1. β-Si<sub>3</sub>N<sub>4</sub>(0001) surface with 6.0 Si-H and 6.0 NH groups per nm², etch step (*N)2(*NH)SiH + HF(g) + H2O(g) → (*N)2SiHF···*NH2 + H2O(g) (HF adding across the Si-N back bond (to *NH), with H2O as the proton's relay), in-plane cell area of 1.50 nm²: transition-state theory on HSE06-D3(BJ)//r2SCAN+rVV10 with a ωB97M-V cluster correction (remark: r2SCAN+rVV10 missed its lab check on barriers; a lower path may exist) log10 of the rate constant in s⁻¹ for reaction from the adsorbed state at 25 °C -9.1, log10 of the rate constant in s⁻¹ for reaction from the adsorbed state at 250 °C -0.5, log10 of the rate constant in s⁻¹ for reaction from the adsorbed state at 600 °C 4.0
2. Os<sub>2</sub>Al<sub>3</sub> [No. 139], free-standing (110) slab, 0.88 nm thick,, number of atomic layers: 4, T: 300 K, transport axis: [1-10]: r2SCAN (remark: not checked against measurements) Sharvin conductance per width G<sub>Sh</sub>/W at a Fermi-level offset of -0.2 eV 7.19 G₀/nm, Sharvin conductance per width G<sub>Sh</sub>/W at a Fermi-level offset of -0.1 eV 8.46 G₀/nm, Sharvin conductance per width G<sub>Sh</sub>/W at a Fermi-level offset of +0.1 eV 5.94 G₀/nm, Sharvin conductance per width G<sub>Sh</sub>/W at a Fermi-level offset of +0.2 eV 4.93 G₀/nm
3. HfO<sub>2</sub> on (001) germanium, Ge atom (bonded to 3 Ge at 2.50 to 2.54 Å; 0.0 Å from the defect's centre; 0.2 Å into the Ge from the interface) at a Ge dangling bond (backed by three Ge) (charge -1; 0.2 Å into the Ge from the interface) in a stack: PBEsol ΔSCF on HSE06 geometries (remark: atoms' shifts narrowly missed their lab check; one small model of the interface; includes a wider rearrangement of the stack) Ge 2p binding energy shift with respect to the same atom without the defect -0.64 eV, Ge 2p binding-energy shift excluding final-state screening, vs. the same atom with no defect -0.56 eV, final-state (screening) contribution to the Ge 2p binding energy shift relative to the same atom in the defect-free structure -0.08 eV
4. amorphous In-Zn oxide (In:Zn = 1:2), Zn atom (with a share of the trapped electrons; neighbours O at 1.93 and 1.97 Å; nearest metal Zn at 2.47 Å; 1.83 Å from the defect) at an O vacancy (charge 0; the missing O was bonded to 5 Zn; nearest metals Zn at 1.7 Å, Zn at 1.8 Å, Zn at 2.0 Å, Zn at 2.1 Å and Zn at 2.5 Å): LAK ΔSCF on r2SCAN geometries (remark: not checked against measurements; a learned potential made the glass; it may ionize in a larger cell) Zn 2p core-level binding energy shift relative to the Zn average in the defect-free film 0.08 eV
5. one chlorine atom introduced into the amorphous Ru<sub>80</sub>P<sub>20</sub> structure, in one cell, at the highest saddle of the easiest endless path, with nearby atoms Ru 2.25, Ru 2.27, Ru 2.29, Ru 2.37 Å away: r2SCAN (remark: a learned potential made the glass) AIM charge of Cl -0.48 e, estimated chlorine partial volume v_Cl 21.6 Å3, maximum host-atom displacement d<sub>max</sub> (found for ruthenium) 1.32 Å
6. zinc-blende GeSi [F-43m], Ir on Ge's site, ordered model, neutral, 1 unpaired electron, 1e20 defects/cm³: r2SCAN + T-matrix and Boltzmann transport (remark: this method missed its lab check; leaves out scattering by the defect's spin or reorientation; the real, disordered material conducts heat much less well) lattice thermal conductivity κ<sub>L</sub> at 300 K for a boundary mean free path of 20 nm 7.19 W/m-K, lattice thermal conductivity κ<sub>L</sub> at 300 K for a boundary mean free path of 100 nm 13.3 W/m-K, lattice thermal conductivity κ<sub>L</sub> at 300 K for a boundary mean free path of 1000 nm 19.6 W/m-K
7. bare C54-phase TiSi<sub>2</sub>(001), Cl atom (bonded to Ta) of intact adsorbed TaCl5, surface coverage 0.64 nm⁻²: RPBE ΔSCF on r2SCAN+rVV10 geometries (remark: not checked against measurements; the thin slab distorts; the surface is metastable, as it has a lower form; at best metastable, as a reacted form is lower; a charge-transfer final state, so the main line may lie higher) ΔE<sub>B</sub>(Cl 2p3/2) + Φ(adsorbate-free surface), relative to the average over 5 Cl bonded to Ta in gaseous TaCl<sub>5</sub> -4.73 eV
8. amorphous multicomponent oxide with In, Ga and Zn cations in a mole ratio of 4:1:1, Ga atom (bonded to 4 O at 1.82 to 1.96 Å), defect-free, melt-quenched sample 7: HSE06 on r2SCAN geometries (remark: such values missed their lab check; a learned potential made the glass; the sign means little, as η is near 1) quadrupole interaction constant C_Q of the ⁷¹Ga nucleus -20.8 MHz
9. pristine copper (111) surface, one impact of a neutral 50 eV Ar atom, at normal incidence, lateral offsets 0.71 Å and 1.90 Å from two Cu atoms at the top, surface at 0 K: r2SCAN molecular dynamics (remark: not checked against measurements; one trajectory, not a mean) number of slab bonds broken and not re-formed between the remaining atoms after relaxation 18, number of new slab bonds among the atoms that stay, after relaxing 13
10. CF<sub>4</sub> adsorbed on H-terminated Ge(100)-(2×1) with one H per dimer atom, molecular adsorption, coverage 0.78 nm⁻²: r2SCAN+rVV10 closest nonbonded contact between adsorbate F and surface Ge 3.53 Å, largest change in d(C–F) from the free to the adsorbed molecule 0.004 Å
11. monoclinic hafnium dioxide, sulfur-tungsten pair (SO–WHf), charge 0, spin 1, on the O site with 3 Hf at a mean 2.08 Å, about C1 symmetry, nucleus: Hf with 7 O at 2.04 to 2.25 Å, 3.34 Å from the atom with the most spin: PBEsol on HSE06 geometries (remark: hardly checked against measurements for such a metal; the isotropic part lacks core polarization) ¹⁷⁷Hf isotropic hyperfine parameter a<sub>iso</sub> 11.0 MHz, ¹⁷⁷Hf dipolar HFC A<sub>dip</sub> (A∥ = A<sub>iso</sub> + 2A_dip) -0.28 MHz
12. monoclinic ZrO2 [P21/c], N on O's site next to Y on Zr's site, charge +3, spin 1/2, on the O site with 3 Zr at a mean 2.09 Å, about C1 symmetry, nucleus: Zr with 7 O at 2.02 to 2.35 Å, 3.15 Å from the atom with the most spin: HSE06 (remark: the isotropic part lacks core polarization) ⁹¹Zr dipolar hyperfine term T (A∥ = a<sub>iso</sub> + 2T) -2.22 MHz